DFT results

Calculations on an O vacancy with added 2 F near the interface of orthorhombic Hf0.5Zr0.5O2(100) on amorphous SiO2 (within orthorhombic-phase Hf$_{0.5}$Zr$_{0.5}$O$_2$ at a distance of 0.3 Å from interface 1) with DFT-HSE06 (remark: one site in one model; the defect moves or rebonds away from this site; not checked against measurements) yield a binding energy (positive if bound) relative to 2 separate atoms of interstitial F 5.9 Å into the amorphous SiO2 (Fermi level at the VBM of orthorhombic Hf0.5Zr0.5O2) of 0.36 eV.